{"compound": "NaZnAs", "space_group": "P4/nmm", "system": "elements: As and Zn", "method": "r2SCAN meta-GGA", "minimum As/Zn site-exchange energy [eV]": 3.53}